DFT results

rutile VO2, (100) surface plane, 11.3 Å thick film by GGA-PBEsol => surface energy σ 0.70 J m⁻²
alpha-PbF2, (010) surface plane, 7.7 Å thick film by LDA (remark: doubtful: it includes the strain energy of another functional's geometry) => surface energy σ 0.40 J m⁻²
InGaN2 (indium gallium nitride) (R-3m), (10-10) surface plane, 5.5 Å thick film by r²SCAN (remark: doubtful: it includes the strain energy of another functional's geometry) => surface energy σ 1.34 J m⁻²
ZnSnO3 (zinc tin oxide) (C2/m), (001) surface plane, 12.0 Å thick film by optB88-vdW (remark: doubtful: it includes the strain energy of another functional's geometry) => surface energy σ 0.89 J m⁻²